DFT results

Within PET-OMat-S (machine-learned potential), CoPt7 (I4/mmm) is found to have a Voigt–Reuss–Hill shear modulus of 66.42 GPa, a Young's modulus (Voigt–Reuss–Hill average) of 181.2 GPa, an elastic tensor component C11 of 279.8 GPa, an elastic tensor component C12 of 196.6 GPa, an elastic tensor component C13 of 190.4 GPa and an elastic tensor component C33 of 279.9 GPa. Within SevenNet-l3i5 (machine-learned potential), WAs2 (tungsten arsenide) (I4/mcm) is found to have a Voigt–Reuss–Hill shear modulus of 52.78 GPa, a Young's modulus (Voigt–Reuss–Hill average) of 142.6 GPa, an elastic tensor component C11 of 239.5 GPa, an elastic tensor component C12 of 141.8 GPa, an elastic tensor component C13 of 108.3 GPa and an elastic tensor component C33 of 239.0 GPa. BaAl2V2O8 (P-3) was studied in SevenNet-l3i5 (machine-learned potential), where its Voigt–Reuss–Hill shear modulus equals 22.39 GPa, its Young's modulus (Voigt–Reuss–Hill average) equals 60.80 GPa, its elastic tensor component C11 equals 109.7 GPa, its elastic tensor component C12 equals 62.84 GPa, its elastic tensor component C13 equals 50.57 GPa and its elastic tensor component C33 equals 97.23 GPa. Within MACE-MPA-0 (machine-learned potential), intermetallic V5ReRu4 (P4/mmm) is found to have a Voigt–Reuss–Hill shear modulus of 72.28 GPa, a Young's modulus (Voigt–Reuss–Hill average) of 196.4 GPa, an elastic tensor component C11 of 293.7 GPa, an elastic tensor component C12 of 212.2 GPa, an elastic tensor component C13 of 198.1 GPa and an elastic tensor component C33 of 285.4 GPa. Within MACE-MPA-0 (machine-learned potential), HfGeSi4N8 (Pm) is found to have a Voigt–Reuss–Hill shear modulus of 72.11 GPa, a Young's modulus (Voigt–Reuss–Hill average) of 192.3 GPa, a ν_VRH of 0.333, a polycrystalline longitudinal elastic wave velocity v_l of 7.786 km s⁻¹, a polycrystalline shear wave velocity of 3.893 km s⁻¹ and a θ_D from elastic constants of 570.2 K. Within DFT-PBEsol, Ga4PAsSb2 (Amm2) is found to have a Voigt–Reuss–Hill shear modulus of 35.51 GPa, a Young's modulus (Voigt–Reuss–Hill average) of 89.25 GPa, a ν_VRH of 0.257, a Vickers hardness predicted by an empirical model of 5.363 GPa, a polycrystalline longitudinal elastic wave velocity v_l of 4.542 km s⁻¹ and a polycrystalline shear wave velocity of 2.599 km s⁻¹. Within PET-OMat-S (machine-learned potential), NaHg2GaSe3S (Cm) is found to have a Voigt–Reuss–Hill shear modulus of 12.01 GPa, a Young's modulus (Voigt–Reuss–Hill average) of 32.47 GPa, a ν_VRH of 0.352, a polycrystalline longitudinal elastic wave velocity v_l of 3.064 km s⁻¹, a polycrystalline shear wave velocity of 1.464 km s⁻¹ and a θ_D from elastic constants of 160.9 K. Within MACE-MPA-0 (machine-learned potential), intermetallic FePt2Mn6 (C2/m) (remark: not the ground state) is found to have a Voigt–Reuss–Hill shear modulus of 68.51 GPa, a Young's modulus (Voigt–Reuss–Hill average) of 171.3 GPa, a ν_VRH of 0.250, a polycrystalline longitudinal elastic wave velocity v_l of 4.281 km s⁻¹, a polycrystalline shear wave velocity of 2.472 km s⁻¹ and a θ_D from elastic constants of 349.6 K. Rb2ZnHgF6 (Fm-3m) was studied in PET-MAD-S 1.6 (machine-learned potential), where its Voigt–Reuss–Hill shear modulus equals 23.48 GPa, its Young's modulus (Voigt–Reuss–Hill average) equals 63.23 GPa, its elastic tensor component C11 equals 110.7 GPa, its elastic tensor component C12 equals 47.66 GPa, its elastic tensor component C44 equals 19.25 GPa and its ν_VRH equals 0.346. Mg3RuPd2InPb2 (Amm2) (lattice fixed to that of Mg3RuPd2InGe2) was studied in DFT (r2SCAN), where its Voigt–Reuss–Hill shear modulus equals 44.09 GPa, its Young's modulus (Voigt–Reuss–Hill average) equals 121.5 GPa, its ν_VRH equals 0.378, its polycrystalline longitudinal elastic wave velocity v_l equals 4.728 km s⁻¹, its polycrystalline shear wave velocity equals 2.095 km s⁻¹ and its θ_D from elastic constants equals 274.7 K. Hf2FeSi (hafnium iron silicide) (I-4m2) was studied in MACE-MPA-0 (machine-learned potential), where its Voigt–Reuss–Hill shear modulus equals 56.03 GPa, its Young's modulus (Voigt–Reuss–Hill average) equals 147.7 GPa, its total-energy difference E − E_Cmcm equals -14.39 meV atom⁻¹ and its ν_VRH equals 0.318. Within MACE-MPA-0 (machine-learned potential), intermetallic Ta2Nb4FeIr (Pm) is found to have a Voigt–Reuss–Hill shear modulus of 68.63 GPa, a Young's modulus (Voigt–Reuss–Hill average) of 185.4 GPa, a ν_VRH of 0.351, a polycrystalline longitudinal elastic wave velocity v_l of 4.977 km s⁻¹, a polycrystalline shear wave velocity of 2.385 km s⁻¹ and a θ_D from elastic constants of 311.2 K.